Calculated properties

Nb-substituted perovskite KTaO3 (1 Nb on Ta sites per 8 formula units), at zero stress / HSE06 on r2SCAN+rVV10 geometries (remark: not checked against measurements) / ΔEf w.r.t. 0.875 KTaO3 + 0.125 KNbO3 (both perovskite) 6.6 meV per formula unit